β-Si3N4(0001) (6.0 NH2, 6.0 NH per nm²) after NH2 → F exchange at 6.0 per nm², one impact of a neutral 25 eV Ar atom, 0° off-normal, 0 K slab, initial line of flight 0.14 Å from H (0.7 Å above z = 0) and 0.53 Å from N (0.2 Å below), depth z positive into the slab from the outermost host atom; r²SCAN molecular dynamics (remark: one trajectory, not a mean); distance from the projectile to the nearest atom at 43.9 fs 2.12 Å; distance from the projectile to the nearest atom at 73.1 fs 2.23 Å; distance from the projectile to the nearest atom at 114.6 fs 2.22 Å; distance from the projectile to the nearest atom at 144.5 fs 2.34 Å; distance from the projectile to the nearest atom at 158.2 fs 2.68 Å; distance from the projectile to the nearest atom at 185.9 fs 3.52 Å
GaN(0001) with 0.75 ML F (relative to top-layer Ga), ligand transfer F* + Hhfac → hfac* + HF, which hands hfac to a top Ga atom (originally bonded to 3 N and 3 F), surface unit cell of 1.40 nm²; ωB97M-V//r²SCAN+rVV10 (remark: not checked against measurements; other bonds change too; the polar slab has an unscreened field); pre-reaction adsorption energy, negative for a bound state -2.04 eV; reaction energy at infinite separation of both reactants and products -1.33 eV; reaction energy before product desorption, relative to the separated reactants -2.67 eV; desorption energy (E_des) of the gas-phase product 1.34 eV
α-cristobalite SiO2(101) with 4.9 single silanols per nm², band of the bend of OH bonded to Si (mixed with the motion of the slab's own bonds; one mode per cell) at the reacting site before the step O-HfCl3* + H2 → O-HfHCl2* + HCl (earlier: HfCl4 binds at O-H and loses Cl as HCl), 1.6 nm² cell; rev-vdW-DF2 (remark: not checked against measurements; less sure, as it couples to atoms that were held); IR band intensity per simulation cell (electric field along the surface normal) 39 km/mol
wurtzite GaN co-doped with Mg (16.7% of cation sites) and Ti (16.7% of cation sites), (0001) film, +2% biaxial strain, one Ga32Mg8Ti8N48 SQS; r²SCAN+rVV10; mass density 5.032 g/cm^3; effective polar phonon wavenumber perpendicular to c 517 cm^-1; effective frequency of polar phonons polarised along c 478 cm^-1
monoclinic hafnium oxide [P21/c], V_{O}-W_{Hf} complex, charge +1, spin 1/2, on the O site with 4 Hf at a mean 2.20 Å, about C1 symmetry, nucleus: Hf with 6 O at 2.00 to 2.23 Å, 3.48 Å from the atom with the most spin; HSE06; Voronoi atomic spin population ρ -0.012 electrons; d-orbital spin population in the atom's PAW sphere -0.001 electrons
reaction HfF4(CO)(g) + e⁻ → HfF4⁻(g) + CO⁺(g) + e⁻; CCSD(T)//ωB97X-D3(BJ) (remark: not checked against measurements); thermochemical threshold at 0 K 13.88 eV
amorphous In-Ga mixed oxide with a molar In-to-Ga ratio of 2:1, O atom (bonded to 3 In; 3.10 Å from the defect) at an O vacancy holding one H (charge -1; as H on metal; the missing O was bonded to 2 In and 1 Ga; nearest metals Ga at 1.9 Å, In at 2.2 Å, In at 2.3 Å, In at 3.0 Å and In at 3.6 Å); LAK on r²SCAN geometries (remark: such values missed their lab check; a learned potential made the glass; it may ionize in a larger cell; metals trap two of the electrons, and in HSE06 such forms are almost never as stable as charge +1; includes a lasting rearrangement of the glass); ¹⁷O NMR quadrupolar coupling parameter C_Q 5.72 MHz
amorphous InGaZnO4 (cooled at 3 K/ps), nearest metal to an H on metal at an O vacancy holding one H (charge -1; with two electrons trapped on metals); r²SCAN ΔSCF (remark: not checked against measurements; a learned potential made the glass; some sites may ionize in a larger cell; most sites are probably less stable than at charge +1); 1-sigma scatter of the In 3d core-electron binding energy shift (ΔCEBE) across 6 sites where the atom concerned is indium 0.32 eV
reaction Ru(hfac)2(CO)2* + O* → Ru(hfac)2(CO)* + CO2* on Ru(0001), hfac: hexafluoroacetylacetonate; RPBE//rev-vdW-DF2 (remark: this method puts whole depositions too far uphill); ΔE_rxn (species adsorbed separately) 0.13 eV
SiH3Cl* → SiH3* + Cl* on NiSi2(111), Si-terminated, 7.8 CO nm⁻² precoverage, 1.15 nm² surface supercell; rev-vdW-DF2 (remark: this method missed its lab check on clean surfaces' barriers; the layer has a lower arrangement that the search missed; the surface itself rearranges; counts from the reactant's rearranged layer; the top may be too high, as its layer is in a higher form than the reactant's; the layer is metastable); saddle-point energy with respect to the gaseous reactant 0.77 eV
parallel WSi2N4 bilayer halfway between AbBcBbA BcCaCcB and AbBcBbA CaAbAaC stacking, under 8 GPa of vertical compressive stress, atomic planes lettered upward, capitals mark anions; HSE06-D3(BJ) on r²SCAN+rVV10 geometries (remark: not checked against measurements; sensitive to the layer spacing, which this method didn't relax); energy (enthalpy) relative to AbBcBbA BcCaCcB stacking 47.09 meV per unit cell
clean AlN(10-10), neutral Sb atom on N's site, 1.23 nm² cell; r²SCAN+rVV10 (remark: includes a rearrangement of the surface); average Sb–host bond length in the topmost atomic layer 2.81 Å; mean Sb–host bond length d_avg at a site in the second atomic layer 2.76 Å; bond length averaged over all bonds from a third-atomic-layer Sb atom to the host lattice 2.73 Å; average antimony–host bond distance in the fourth atomic layer 2.65 Å
gaseous Rh(hfac)(CO)2, name: dicarbonyl(hexafluoroacetylacetonato)rhodium; binary-encounter-Bethe (BEB) theory on G0W0 levels//ωB97X-D3(BJ) (remark: not checked against measurements); σ_ion (total, electron impact, 10 eV) 0.142 Å²; σ_ion (total, electron impact, 12 eV) 0.940 Å²; σ_ion (total, electron impact, 15 eV) 2.48 Å²; σ_ion (total, electron impact, 20 eV) 6.74 Å²; σ_ion (total, electron impact, 30 eV) 15.6 Å²; σ_ion (total, electron impact, 50 eV) 24.7 Å²
Si-Si scission by F⁻(aq) (Si model cluster: SiH(SiH3)2-SiH3), 3 extra explicit H2O, [etchant] = 1 M, associative pathway; ωB97M-V/SMD//B3LYP-D4 (remark: this method missed its lab check; no saddle was found, so a constrained structure stands in for it); electronic energy change from the separated reactants to the first transition state (forming the Si-F bond) -5.7 kJ mol⁻¹; Eel(TS2, Si–Si breaking) − Eel(separated reactants) 46.4 kJ mol⁻¹
c-boron nitride, Ga_{i}, in the lowest-energy configuration along its migration path; HSE06 (remark: a rival form or path lies close; not checked against measurements); lowest diagonal component of the elastic dipole tensor in its principal axes, for charge state +1 and a Fermi level at the valence band edge (positive if it swells the crystal) 40.0 eV; intermediate principal value of the elastic dipole tensor (positive = expansive) for charge state +1, Fermi level at the VBM 43.8 eV; highest principal component of the elastic dipole tensor, P_max (charge state +1, Fermi level at the valence band maximum, positive for expansion of the host) 72.3 eV
[Ce(C2H7O7P2)(H2O)6]2+ = [Ce(C2H6O7P2)(H2O)6]+ + H+ (aqueous), ligand, in any protonation state: 1-hydroxyethane-1,1-diphosphonate; PBE0-D3(BJ)/SMD//B3LYP-D4 with no outer waters and a literature proton hydration energy (remark: the same calculation in ωB97M-V/SMD missed its lab check; the method's mean absolute error on like measurements is 4.1 log units); pK_a at 25 °C 1.1
amorphous In-Ga-Zn oxide (In:Ga:Zn = 5:1:6), O atom (bonded to 4 In at 2.16 to 2.24 Å), defect-free, quenched sample 6; r²SCAN with semicore states (remark: such values missed their lab check; a learned potential made the glass); ¹⁷O NMR quadrupolar coupling parameter C_Q -1.51 MHz
cobalt disilicide [Fm-3m], argon trapped by the silicon vacancy, Ar adjacent to 4 Co and 6 Si; r2SCAN; minimum Ar-Co distance 2.38 Å; minimum Ar-Si distance 2.83 Å; d(Ar–V_Si) with the vacancy at the nearest ideal Si site 0.00 Å
amorphous In-Ga-Zn-O (In:Ga:Zn = 3:1:1), In atom (bonded to 5 O; 3.58 Å from the defect) at interstitial H (charge -1; as a hydroxyl; nearest metals In at 2.6 Å, Zn at 2.8 Å, In at 2.8 Å, In at 2.9 Å and In at 3.0 Å); r2SCAN (remark: such values missed their lab check, which had only other elements; a learned potential made the glass; it may ionize in a larger cell; metals trap two of the electrons, and in HSE06 such forms are almost never as stable as charge +1; includes a lasting rearrangement of the glass); quadrupole coupling constant C_Q of ¹¹⁵In 226 MHz; quadrupole asymmetry parameter η 0.48
bond cleavage in adsorbed SiBr2 yielding SiBr* + Br* on the Mo/Si termination of tetragonal MoSi2(110); rev-vdW-DF2; Si-Br bond length in the transition state (breaking bond) 4.34 Å; abs(ν_imag) at the TS, rigid slab 33 cm^-1; total net Bader charge of the adsorbed species in the TS geometry -0.71 e; ZPE correction to Ea,fwd -0.01 eV
an O vacancy near the interface of HfO2/SiO2 on Si(110), 1.2 Å into the amorphous SiO2 from interface 1, the upper (110) face of Si against SiO2, at a site bonded to 2 Si; r2SCAN (remark: one site in one model; shallow levels aren't counted; the defect moves or rebonds away from this site); equilibrium charge state for any Fermi level position in the Si gap 0.00 e
SiH4* → SiH3* + H* on Co/Si-terminated CoSi(100) with 1.9 Cp/nm² preadsorbed, 1.56 nm² surface supercell; harmonic transition-state theory on optB88-vdW//rev-vdW-DF2 (remark: the same calculation in rev-vdW-DF2 missed its lab check on clean surfaces' barriers); log10 of the forward rate constant in s⁻¹ at 200 °C 12.1; log10 of the forward rate constant in s⁻¹ at 300 °C 12.4; log10 of the forward rate constant in s⁻¹ at 400 °C 12.6; log10 of the reverse reaction rate per site in s⁻¹ at unit coverages and 300 °C 10.2; log10 of the unblocked reaction probability per gas-surface encounter at 300 °C (no blocking by the layer) 0.0
hydroxylated bixbyite In2O3(111) surface with 3.4 bridging OH groups per nm², Br atom (bonded to In of the surface; accepting an H bond from O) of reacted HBr (split into Br (on In) and H (on O)), coverage = 0.56/nm2; r²SCAN ΔSCF on r²SCAN+rVV10 geometries (remark: not checked against measurements; other products may be lower); EB(Br 3d5/2) − EB(Br 3d5/2, Br bonded to H in HBr gas) -4.36 eV; initial-state term of ΔEB(Br 3d5/2) relative to Br attached to H in HBr gas -1.94 eV; electronic relaxation part of the bromine 3d5/2 XPS shift, referenced to Br attached to H in HBr vapour -2.42 eV
magnesium oxide, H_{i}-Li_{Mg} complex, charge -1, spin 1/2, about C3v symmetry, nucleus: Mg with 1 H at 1.97 Å and 6 O at 2.10 to 2.14 Å, 1.97 Å from the atom with the most spin, mean of 3 alike; HSE06 (remark: this charge is never the stable one); CQ(²⁵Mg) 0.96 MHz; Voronoi atomic spin population ρ -0.001 electrons; Ns↑ − Ns↓ in the atom's PAW sphere -0.001 electrons; d-orbital spin population in the atom's PAW sphere 0.002 electrons
Ga vacancy near the interface between Al2O3 and GaN(0001), 3.4 Å inside GaN from interface 1, Al2O3/GaN on the (0001) Ga face; HSE06 (remark: one site in one model; the defect moves or rebonds away from this site; includes a wider rearrangement of the stack; this method missed its lab check); trap energy ET − EV for the +4/+3 transition, with respect to the GaN valence band 0.38 eV; trap energy ET − EV for the +3/+2 transition, with respect to the GaN valence band 1.36 eV; trap energy ET − EV for the +2/-3 transition, with respect to the GaN valence band 1.88 eV
Rh(111) (clean), gain peak (mostly the C-H stretch of CH3 bonded to N; the higher in wavenumber of 2 such) in the infrared difference spectrum (after less before, reacting groups only, field normal to the surface, 20 cm-1 line width) of the step SiMe3(NMe2) → SiMe3* + NMe2*, 1.0 nm² supercell; r²SCAN+rVV10 (remark: not checked against measurements; the product may have lower forms); ΔIIR gained per cell (equal-height single line) 33 km/mol
near-interface O vacancy in polar-face SiO2/4H-SiC interface model 3, 3.2 Å into a-SiO2 from interface 1, SiO2/4H-SiC(0001) (Si face), 2 Si neighbors; HSE06 (remark: one site in one model; this method missed its lab check); effective correlation energy U_eff at charge state +1 -1.49 eV; effective correlation energy U_eff at charge state 0 6.42 eV; effective correlation energy U_eff at charge state -1 -2.09 eV
ruthenium substituting for copper at the coincidence interface between Al-terminated θ-CuAl2(001) and O-terminated α-quartz SiO2(0001), solute at an Cu site, 2.2 Å from the interface plane, 1.08 nm² of interface per solute atom, matching 3:5 surface unit cells, rotated 15°, SiO2 at 3.5% and -0.4% strain; r2SCAN (remark: not checked against measurements; an idealized interface, with no sites tried inside the SiO2; the partner has distorted); segregation energy from substitutional solution in the CuAl2 bulk (negative when the solute is bound) -0.58 eV
amorphous In-Ga-Zn oxide (In:Ga:Zn = 3:2:1), Ga atom (bonded to 5 O; 3.60 Å from the defect) at an O vacancy holding two H (charge 0; as two H on metals; the missing O was bonded to 2 In and 1 Ga; nearest metals Ga at 2.0 Å, In at 2.0 Å, In at 2.2 Å, Ga at 3.2 Å and Ga at 3.4 Å); r2SCAN (remark: such values missed their lab check; a learned potential made the glass); quadrupole interaction constant C_Q of the ⁷¹Ga nucleus 17.6 MHz; quadrupole asymmetry parameter η 0.74
S_O defect near the amorphous HfO2/1L MoS2 interface, 1.4 Å into the amorphous HfO2 from interface 2, at a site bonded to 3 Hf, Fermi level at the VBM of monolayer MoS2, against orthorhombic S8 and O2 molecules; HSE06+D3(BJ) (remark: one site in one model; a nearby site is lower; a lower state of another sort isn't counted; includes a wider rearrangement of the stack; not checked against measurements); defect formation energy in charge state +3 -1.79 eV
Cl adatom on C-precovered, Si-terminated Mo3Si(110) (8.9 C/nm²), 1.35 nm² surface supercell; optB88-vdW//rev-vdW-DF2 (remark: the same calculation in rev-vdW-DF2 missed its lab check on clean surfaces; the surface itself rearranges; may include a further rebuilding of the surface); adsorption energy (negative values indicate binding) -3.70 eV; ΔE_ads relative to the clean surface (positive = weaker adsorption) -0.39 eV
Cl on Al sites at the coincidence-matched interface of N-terminated wurtzite AlN(000-1) with NiAl(110), area per solute 0.93 nm², supercell with 8:11 surface cells, rotation angle 12.4°, in-plane strains in AlN of 3.7% and -2.7%; RPBE (remark: not checked against measurements; an idealized interface, with no sites tried inside the AlN; the solute relaxes over 1 Å off that site); min E_seg vs. substitutional solute in bulk NiAl (E_seg < 0: segregation favored) -2.90 eV